DFT (r2SCAN) gives the (2 1 0) face of Y3InN in Pm-3m a surface energy of 1.49 J/m2.
DFT (r2SCAN) predicts that the (010) surface of Tb4Ti3O12 in P-1 has a surface energy of 1.05 J/m2.
DFT (r2SCAN) gives the (1 1 0) face of double perovskite Sr2AlNbO6 a surface energy of 1.47 J/m2.
DFT (r2SCAN) predicts that the (0 0 1) face of Cd2TeS in P-4m2 has a surface energy of 0.44 J/m2.
DFT (r2SCAN) predicts that the (0001) surface of RbSnBi in P63mc has a surface energy of 0.33 J/m2.
DFT (r2SCAN) gives the (211) surface of CsAl2I6F in Pa-3 (remark: perhaps lowered by a distortion) a surface energy of 0.05 J/m2.
DFT (r2SCAN) gives the (1 0 -3) face of TaNbN2 in Pm a surface energy of 2.89 J/m2.
DFT (r2SCAN) predicts that the (10-11) surface of LaBeSi in P63/mmc has a surface energy of 1.33 J/m2.
r2SCAN+rVV10 predicts that the (4 1 1) face of InTe3 in Im-3m has a surface energy of 0.31 J/m2.
r2SCAN+U gives the (10-12) face of NiAs2O6 in P-31m a surface energy of 0.92 J/m2.
DFT (r2SCAN) gives the (1 0 3) face of La4Al4Ge6Si12O13 in Immm (remark: may be polar) a surface energy of 1.62 J/m2.
r2SCAN+rVV10 predicts that the (6 0 -5) face of RuN3F2 in C2/m has a surface energy of 0.13 J/m2.
DFT (r2SCAN) gives the (0001) surface of Zn2In in P63/mmc a surface energy of 0.36 J/m2.
r2SCAN+U predicts that the (1 1 1) face of Sr2Y4Cu2Fe2O13 in C2/c has a surface energy of 1.25 J/m2.
DFT (r2SCAN) gives the (0 2 1) face of BaPd4Sb4 in Cmcm a surface energy of 0.45 J/m2.
DFT (r2SCAN) gives the (1 0 -1) face of Ca6La6ScGa6Al6Hf6SbO48 in P1 a surface energy of 1.33 J/m2.
DFT (r2SCAN) predicts that the (0001) surface of LuCuTe2 in P3m1 (remark: may be polar) has a surface energy of 0.24 J/m2.
DFT (r2SCAN) predicts that the (211) surface of Cu2O in Pn-3m (remark: may be polar) has a surface energy of 1.12 J/m2.
DFT (r2SCAN) gives the (2 3 0) face of LiCuFeSnS4 in Pc (remark: may be polar) a surface energy of 0.42 J/m2.
r2SCAN+rVV10 gives the (0 0 1) face of AuGa5Te8 in P-42m (remark: may be polar) a surface energy of 0.35 J/m2.
DFT (r2SCAN) predicts that the (02-21) face of AlRe3O12 in R3 has a surface energy of 0.37 J/m2.
DFT (r2SCAN) predicts that the (1 1 4) face of HgZnGeS4 in I-4 has a surface energy of 0.53 J/m2.
DFT (r2SCAN) predicts that the (10-17) face of ecandrewsite (ZnTiO3) has a surface energy of 0.84 J/m2.
DFT (r2SCAN) predicts that the (1 0 0) face of Cs2SnO3 in Cmcm has a surface energy of 0.33 J/m2.